Simulation summary

DFT (PBEsol) predicts that MnPt$_{3}$Si$_{4}$Y$_{2}$ in P$\bar{4}$m2, #115 has a bulk modulus B of 169 GPa.
MACE-MPA-0 (machine-learned potential) gives MgO$_{6}$P$_{2}$ in P$\bar{3}$1m, #162 a bulk modulus B of 164 GPa.